First-principles data

At the r2SCAN level, NaTmP$_2$O$_7$ in C2 (remark: 4f levels left out) shows a calculated smallest direct gap of 6.46 eV.
At the r2SCAN level, YTiIrO$_6$ in C2/c shows a V/N of 12.3 Å3/atom.
According to r2SCAN+rVV10, Sb5Se in Imm2 has a K$_0$ of 43 GPa.
According to r2SCAN, Y$_2$Ir$_5$P$_2$ in P4/mmm has a C11 of 354 GPa, a C12 of 142 GPa, a C13 of 127 GPa, a C33 of 320 GPa, a C44 of 126 GPa and a C66 of 135 GPa.
According to r2SCAN, Ba2Ag3Zn4Ga in P-4m2 has an EFG V$_{zz}$ (Ba) of -1.39 ×10²¹ V/m², a quadrupole asymmetry parameter for barium of 0.59, an absolute value of eQV_zz/h at the barium nucleus of 7.92 MHz, a highest zero-field quadrupole resonance frequency of the Ba nuclei of 4.18 MHz, an EFG V$_{zz}$ (Ga) of -3.16 ×10²¹ V/m² and a quadrupole asymmetry parameter for gallium of 0.00.
At the r2SCAN level, dicobalt nitride (Co$_2$N) in Pnnm shows a volume scaling exponent of the magnetic moment of 3.93 and a bulk modulus under hydrostatic loading of 197 GPa.
According to r2SCAN, LaY$_5$S$_6$ in C2/m has a C46 of 36.1 GPa.
At the r2SCAN level, Mg4Pd3Ag in R-3m shows a mean Bader basin volume V$_{Bader}$ of Mg of 5.7 Å³, a mean Bader basin volume V$_{Bader}$ of Pd of 27.2 Å³ and a mean Bader basin volume V$_{Bader}$ of Ag of 25.6 Å³.
At the r2SCAN shifted to the HSE06 gap level, LiTlY$_2$S$_4$ in Cmcm shows a calculated absorption threshold measured from the band-gap energy of 0.39 eV, a direct optical absorption onset E$_{onset}$ at 10 μm⁻¹ of 3.84 eV, an α$_{direct}$ at λ = 589 nm of 0.00 per μm and a limiting efficiency of a 0.5-micrometre-thick solar cell based on the direct absorption spectrum of 6.7 %.
At the r2SCAN level, gadolinium oxycyanamide (Gd$_2$O$_2$(CN$_2$)) in P6$_3$/mmc shows a spacing between the uppermost valence band and the next one of like spin of 0.00 eV.
According to r2SCAN, Ba$_2$Pd$_5$As$_3$ in Ibam has a mean Bader basin volume V$_{Bader}$ of Ba of 24.3 Å³, a mean Bader basin volume V$_{Bader}$ of Pd of 20.4 Å³ and a mean Bader basin volume V$_{Bader}$ of As of 20.5 Å³.
According to r2SCAN, Sr$_2$Pb$_2$YCu$_3$O$_8$ in Pmna has a m$_e$* along c of 0.70 m0, an electron effective mass along the a axis of 0.71 m0 and an electron effective mass along b of 2.8 m0.
According to r2SCAN, MgZrPtAg in F-43m has a ratio of absorption cross-section to particle volume for a small sphere suspended in water at wavelengths of 400 to 700 nm of 19 μm²/μm³ and a ratio of absorption cross-section to particle volume for a small sphere suspended in water at wavelengths of 700 to 1350 nm of 7.8 μm²/μm³.
According to r2SCAN+U, CsGdFeO$_3$ in P2$_1$/m has a magnetic moment per atom of 0.00 μ_B/atom.
According to r2SCAN, Cu$_2$IrGa in F-43m has a V/N of 12.9 Å3/atom.
According to r2SCAN with spin–orbit coupling, K3CdCl5 in I4/mcm has a VB spin splitting of 0.00 meV, a spin-splitting parameter α of the valence band of 0.00 eV Å, a CB spin splitting of 0.00 meV and a linear spin-splitting coefficient of the conduction band of 0.00 eV Å.
According to r2SCAN, strontium hafnate (SrHfO$_3$) in Imma has an electron effective mass along the a axis of 0.42 m0, a m$_e$* along c of 0.48 m0 and an electron effective mass along b of 2.3 m0.
At the r2SCAN level, uranyl metavanadate (UV$_2$O$_8$) in Pnma shows an energy above hull (E$_{hull}$) of 0.0 meV atom⁻¹, a cohesion energy of 6.19 eV atom⁻¹, a density of 4.21 g/cm^3 and a ΔH$_f$ (incl. SOC) of -2.792 eV atom⁻¹. In experiments on UV2O8 (Pnma), the density is 4.43 g/cm³ (orthorhombic, experimental density).
According to r2SCAN shifted to the HSE06 gap, copper(II) pyrovanadate (Cu$_2$V$_2$O$_7$) in C2/m has a direct optical absorption onset E$_{onset}$ at 1 μm⁻¹ of 3.53 eV, a calculated absorption threshold measured from the band-gap energy of 0.10 eV, a direct optical absorption onset E$_{onset}$ at 10 μm⁻¹ of 3.55 eV, an α$_{direct}$ at λ = 589 nm of 0.00 per μm and a limiting efficiency of a 0.5-micrometre-thick solar cell based on the direct absorption spectrum of 1.1 %.
At the r2SCAN with spin–orbit coupling level, SrAgBiS3 in P21/m shows a VB spin splitting of 0.00 meV, a spin-splitting parameter α of the valence band of 0.00 eV Å, a CB spin splitting of 0.00 meV and a linear spin-splitting coefficient of the conduction band of 0.00 eV Å.
According to r2SCAN, BaAg$_3$In$_3$ in Pmmn has a ρλ figure of merit along the worst transport axis of 31.6 ×10⁻¹⁶ Ω m².
At the r2SCAN level, Nb3GeB in Cmcm shows a 2p-projected electron count per B site in the occupied bands of 2.4 and a mean energy of the filled boron 2p states measured from the Fermi level of -3.07 eV.
At the r2SCAN+rVV10 level, AsTeSe$_3$ in P2$_1$/m shows a 4s-projected electron count per As site in the occupied bands of 1.9, a mean energy of the filled arsenic 4s states measured from the Fermi level of -10.67 eV, a 4p-projected electron count per As site in the occupied bands of 2.8, a 5s-projected electron count per Te site in the occupied bands of 2.0, a mean energy of the filled tellurium 5s states measured from the Fermi level of -11.50 eV and a 5p-projected electron count per Te site in the occupied bands of 3.5.
At the r2SCAN+rVV10 shifted to the HSE06 gap level, Fr2ThBr6 in Fm-3m shows a direct optical absorption onset E$_{onset}$ at 10 μm⁻¹ of 5.59 eV, an α$_{direct}$ at λ = 589 nm of 0.00 per μm and a limiting efficiency of a 0.5-micrometre-thick solar cell based on the direct absorption spectrum of 0.0 %.